Formula	Symmetry	Method	Result
BaScTe₃	Pnma	r2SCAN+rVV10	centroid of the occupied Te 5p PDOS (E_F = 0) -1.67 eV
Ba2InBiAs	P21/m	r2SCAN+rVV10	centroid of the occupied Bi 6s PDOS (E_F = 0) -10.94 eV; 6p orbital population per Bi atom (occupied states) 4.0; centroid of the occupied Bi 6p PDOS (E_F = 0) -2.20 eV; 4s orbital population per As atom (occupied states) 1.7; centroid of the occupied As 4s PDOS (E_F = 0) -10.20 eV; 4p orbital population per As atom (occupied states) 4.6
As₄Co₃La₂Pd	P4̄m2	r2SCAN	centroid of the occupied Pd 4d PDOS (E_F = 0) -3.45 eV; 4s orbital population per As atom (occupied states) 1.5; centroid of the occupied As 4s PDOS (E_F = 0) -11.60 eV; 4p orbital population per As atom (occupied states) 3.6; centroid of the occupied As 4p PDOS (E_F = 0) -3.92 eV
NaRb₃Se₆U₂	C2/m	r2SCAN+rVV10	centroid of the occupied Se 4p PDOS (E_F = 0) -2.60 eV
Cu2MgAsSe4	I-42m	r2SCAN	centroid of the occupied Se 4p PDOS (E_F = 0) -3.64 eV
GaTe₅Y₅	C2/m	r2SCAN+rVV10	centroid of the occupied Te 5s PDOS (E_F = 0) -11.57 eV; 5p orbital population per Te atom (occupied states) 4.6; centroid of the occupied Te 5p PDOS (E_F = 0) -3.17 eV
Bi₄SnY₅	I4/m	r2SCAN+rVV10	centroid of the occupied Bi 6s PDOS (E_F = 0) -10.44 eV; 6p orbital population per Bi atom (occupied states) 3.8; centroid of the occupied Bi 6p PDOS (E_F = 0) -1.90 eV
In2Ta2NbS6	R32	r2SCAN	centroid of the occupied S 3p PDOS (E_F = 0) -3.90 eV